| formula | space group | theory | remark | hole effective mass (harmonic mean over directions) [m_e] |
|---|---|---|---|---|
| Rb2TeO2F4 | C2/m | PBEsol | doubtful | 4.362 |